1. a-SiO₂ with a surface OH coverage of 4.1 per nm², tricarbonyl(trimethylenemethane)ruthenium adsorbed on a full inhibitor layer of (tert-butyl)(dimethylamino)dimethylsilane (bound by SiMe2(tBu)(NMe2) + H* → SiC6H15* + C2H7N; 2.1 per nm²), less one molecule per cell,, 1.45 nm² supercell: r2SCAN+rVV10 (remark: not checked against measurements; one patch of a glass that a learned potential made; the slab has a lower form) molecular adsorption energy (negative if bound) -0.66 eV